Simulation summary

Crystal  Space group  Case  Method  Bulk elastic modulus [GPa]
tetragonal ZnBaCl₄  No. 88  -  r2SCAN+rVV10  35
cubic SrTl₂O₄  No. 227  -  r2SCAN+rVV10  112
Sr2HgPb  Fm-3m  -  r2SCAN+rVV10  34
cubic IrOsTi₂  No. 225  spin-restricted  r2SCAN  251